DFT results

At the r2SCAN with HSE06 band edges level, an arsenic interstitial in scheelite-type lanthanum arsenate (at the chemical potential limit most favorable to the defect) shows a formation energy at the VBM for charge state -1 of 8.96 eV, a formation energy at the VBM for charge state -2 of 14.20 eV and a formation energy at the VBM for charge state -3 of 18.07 eV.
At the r2SCAN meta-GGA level, Sr2Sb2O2Se3 (space group C2/m) shows an energy above hull (E_hull) of 0.0 meV atom⁻¹, an atomization energy per atom of 4.11 eV per atom, a ρ of 5.30 g/cm3 and a ΔE_f with SOC of -1.670 eV per atom.
At the HSE06 hybrid DFT level, the (101) surface of RbCuO (space group I4/mmm) (ending in half a plane of Rb over O, from the bulk band edges) shows a CBM depth below vacuum of 0.0 eV.
At the r2SCAN with HSE06 band edges level, the copper vacancy in CuIn2PS2 (space group I-4m2) (at the chemical potential limit most favorable to the defect) shows a formation energy at the VBM for charge state 0 of 1.22 eV and a formation energy at the VBM for charge state -1 of 1.26 eV.
At the HSE06 hybrid DFT level, a silicon-on-lithium antisite defect in LiSi2N3 (space group Cmc21) (remark: further charges may be stable) shows a (3+/+) defect level above the top of the valence band of 2.68 eV, a (3+/+) defect level below the bottom of the conduction band of 3.82 eV, a (+/0) defect level above the top of the valence band of 3.81 eV, a (+/0) defect level below the bottom of the conduction band of 2.70 eV, a (0/-) defect level above the top of the valence band of 4.43 eV and a (0/-) defect level below the bottom of the conduction band of 2.08 eV.
At the PBE0 level, substitutional boron on the silicon site next to the fluorine interstitial in alpha-quartz silica (remark: B_Si–F_i(0) can rearrange into a lower defect; B_Si–F_i can rearrange into a lower defect; F_i can rearrange into a lower defect) shows a binding energy for (B_Si-F_i)× from B_Si× + F_i× (positive if bound) of 2.61 eV.
At the r2SCAN with HSE06 band edges level, substitutional carbon on the oxygen site in Sr2Ge3O8 (space group C2/m) (lattice site 4i, frac. coords [0.09, 0, 0.4]) shows a zero-phonon line for hole capture in charge state +2 of 2.34 eV and a Franck-Condon shift d_FC for capture of a hole by a center of charge +2 of 2.32 eV.
At the r2SCAN meta-GGA level, Ca2Pd2In(001) surface (space group C2/c) (outermost layer In, subsurface Ca and, on the other side, outermost layer Ca, subsurface 2 Pd) shows a surface energy γ̄ (mean of top and bottom surfaces) of 1.05 J m⁻² and a mean tensile surface stress τ (in-plane average) of 1.1 N/m.
At the r2SCAN with HSE06 band edges level, F on O's site in Sr2InNbO6 (space group P21/c) (site 4e at 0.26 0.73 0.46, in the growth that favours it most) (remark: further charges may be stable) shows a defect formation energy with E_F halfway between the VBM and CBM of 0.09 eV.
According to HSE06 hybrid DFT, the selenium vacancy in wurtzite zinc selenide (space group P63mc) has a (2+/0) defect level above the top of the valence band of 1.41 eV and a (2+/0) defect level below the bottom of the conduction band of 1.04 eV.
According to r2SCAN meta-GGA, substitutional calcium on the gallium site next to substitutional indium on the gallium site in monoclinic gallium(III) oxide has a (0/-) defect level above the top of the valence band of 0.19 eV.
At the HSE06 hybrid DFT level, substitutional hafnium on the aluminum site next to substitutional yttrium on the aluminum site in aluminum nitride shows a net magnetic moment of the defect with charge +1 of 0 μ_B, a net magnetic moment of the defect with charge 0 of 1 μ_B and a net magnetic moment of the defect with charge -1 of 2 μ_B.
At the r2SCAN+U level, chromium metaphosphate(001) surface (space group P21/c) (outermost layer O (out of 3 O), subsurface CrO (out of CrO3), O, O, P, P, a half layer of O, O, O (out of CrO2), 2 O (out of 3 O) and P) shows an outward displacement of the outermost O atoms relative to the slab centre of -0.05 Å.
According to r2SCAN+rVV10 with HSE06 band edges, substitutional potassium on the barium site in Ba3TiS5 (space group I4/mcm) (Wyckoff position 8h (0.16, 0.66, 0)) has a zero-phonon transition energy for electron capture by the q = 0 defect of 1.86 eV, a relaxation energy for electron capture in charge state 0 of 0.30 eV, a mean energy of the phonons coupled to electron capture by a center of charge 0 of 23 meV, a lower-bound Huang-Rhys factor for capture of an electron by the defect with charge 0 of 12.9, a classical barrier for nonradiative electron capture in the 0 charge state of 2.01 eV and a vertical emission energy for radiative electron capture by the 0 state of 1.56 eV.
According to HSE06 hybrid DFT, Ba on Hf's site next to Sn on Hf's site in monoclinic HfO2 (space group P21/c) (remark: some electrons of Ba_Hf–Sn_Hf(-4) may be the host's own; the host may rearrange around Ba_Hf–Sn_Hf(-4); shallow levels aren't counted) has a q_min (most negative stable charge) of -4 e.
At the r2SCAN with HSE06 band edges level, substitutional lithium on the calcium site in Ca5(BO3)3F (space group Cm) (Wyckoff site 4b, x = 0.23, y = 0.18, z = 0.64) (remark: further charges may be stable) shows a zero-phonon transition energy for electron capture by the q = 0 defect of 4.33 eV, a relaxation energy for electron capture in charge state 0 of 1.59 eV, a mean energy of the phonons coupled to electron capture by a center of charge 0 of 77 meV, a classical barrier for nonradiative electron capture in the 0 charge state of 1.18 eV, a vertical emission energy for radiative electron capture by the 0 state of 2.74 eV and a PL FWHM (300 K, electron capture, initial charge 0) of 0.87 eV.
According to HSE06 hybrid DFT, Pt on Sn's site in rutile SnO2 (space group P42/mnm) has a zero-phonon transition energy for electron capture by the q = +1 defect of 2.07 eV, a relaxation energy for electron capture in charge state +1 of 0.71 eV, a mean energy of the phonons coupled to electron capture by a center of charge +1 of 83 meV, a lower-bound Huang-Rhys factor for capture of an electron by the defect with charge +1 of 8.6, a classical barrier for nonradiative electron capture in the +1 charge state of 0.65 eV and a vertical emission energy for radiative electron capture by the +1 state of 1.36 eV.
According to HSE06 hybrid DFT, scheelite calcium tungstate(101) surface (outermost layer CaO, subsurface O, from the bulk band edges) has an ionisation energy of 7.2 eV.
According to r2SCAN with HSE06 band edges, Cu on In's site in CuAuIn2S4 (space group Fmm2) (in the growth that favours it most) (remark: further charges may be stable) has a formation energy at the VBM for charge state -1 of 1.48 eV and a formation energy at the VBM for charge state -2 of 2.74 eV.
According to HSE06 hybrid DFT, a gallium interstitial in monoclinic calcium gallate has a (3+/+) defect level above the top of the valence band of 2.99 eV and a (3+/+) defect level below the bottom of the conduction band of 1.90 eV.
At the r2SCAN meta-GGA level, substitutional fluorine on the oxygen site next to substitutional phosphorus on the silicon site in hafnon (hafnium silicate) (remark: the host may rearrange around F_O(-1); some electrons of P_Si(-3) may be the host's own) shows a binding energy for (F_O-P_Si)′′′′ from F_O′ + P_Si′′′ (positive if bound) of 1.64 eV.
According to HSE06 hybrid DFT, substitutional aluminum on the silicon site in HP2-silicon disulfide (on the 4e position, fractional coordinates 0.37, 0.13, 0.0) (remark: further charges may be stable) has a (0/-) defect level above the top of the valence band of 0.65 eV and a (0/-) defect level below the bottom of the conduction band of 3.21 eV.
At the HSE06 hybrid DFT level, C8H16FeN4Na2O4S2(100) surface (space group P21/c) (outermost layer H0.5O0.5 (out of HON), subsurface 0.5 H (out of 2 H), a half layer of Na, 1.5 H (out of 2 H), H0.5O0.5N (out of HON) and H, from the bulk band edges) shows a CBM depth below vacuum of 0.9 eV.
At the r2SCAN+rVV10 with HSE06 band edges level, substitutional oxygen on the tellurium site in CaTe2 (space group Pa-3) shows a zero-phonon line for hole capture in charge state -2 of 1.30 eV, a Franck-Condon shift d_FC for capture of a hole by a center of charge -2 of 0.47 eV, a mean phonon energy E_ph for capture of a hole by the -2 charge state of 5 meV, a S (Huang–Rhys, lower bound) for h⁺ capture at q = -2 of 96.5, a classical nonradiative hole-trapping barrier (defect charge -2 before capture) of 0.37 eV and a peak photon energy emitted if hole capture by the -2 charge state is radiative of 0.83 eV.